Computed values

Within G0W0+BSE, fluorite-type SrCl2 (space group Fm-3m) (-2.4% uniaxial strain along [110]) is found to have an Eb (lowest direct exciton) of 0.760 eV and a 589 nm refractive index with excitonic contributions included of 1.779. In the lab, unstrained SrCl2 (Fm-3m) shows a refractive index of 1.65 (at 589 nm).
ordered Cs0.5Rb0.5HCl2 (space group I422) was studied in HSE06+BSE, where its Eb (lowest direct exciton) equals 0.999 eV, its E_opt (first bright exciton) equals 5.692 eV and its 589 nm refractive index with excitonic contributions included equals 1.753.
GaGeIO6 (space group P312) (on the lattice of GaPbIO6) was studied in G0W0+BSE, where its Eb (lowest direct exciton) equals 0.494 eV, its E_opt (first bright exciton) equals 3.329 eV and its 589 nm refractive index with excitonic contributions included equals 2.248.
SbF3 (space group Cmcm) was studied in HSE06+BSE, where its Eb (lowest direct exciton) equals 0.783 eV, its E_opt (first bright exciton) equals 4.412 eV and its 589 nm refractive index with excitonic contributions included equals 1.960. In the lab, SbF3 (Ama2) shows a refractive index of 1.574 (at 589 nm, least principal value).